First-principles data

We ran HSE on As2 Be2 Ge1 P2 Si1 in P1, no. 1 and found that its formation energy from the elements is -0.34 eV atom⁻¹.
When the (11-20) surface of BaPtAl2 in R3m (4.4 Å film) is calculated with rMS-RPBEl, the calculated energy band gap is 0.00 eV.
When the (10-10) surface of alpha-NiS in P63/mmc (8.8 Å film) is calculated with r²SCAN, the electronic density of states near the Fermi level (within about 0.2 eV) is 0.717 states/eV per atom.
When Te3 Ti2 in C2/m, no. 12 is calculated with MS-B86bl (remark: doubtful: it includes the strain energy of another functional's geometry), the formation energy from the elements is -0.71 eV atom⁻¹.
We ran vdW-DF3-opt1 on Ba substituting for Ti in Ti3Sn in Pm-3m (1 in 24) and found that its electronic density of states near the Fermi level (within about 0.4 eV) is 1.405 states/eV per atom.
When the (001) surface of Nb4GeSe8 in F-43m (15.6 Å film) is calculated with r²SCAN, the γ_surf is 0.25 J/m2.
When the (100) surface of K2 Pd1 S2 in Immm, no. 71 (10.8 Å thick) is calculated with HISS, the EA is 2.05 eV.
When the (001) surface of Hf6Fe5Co in Immm (13.2 Å film) is calculated with MACE-MPA-0 (machine-learned potential), the γ_surf is 1.93 J/m2.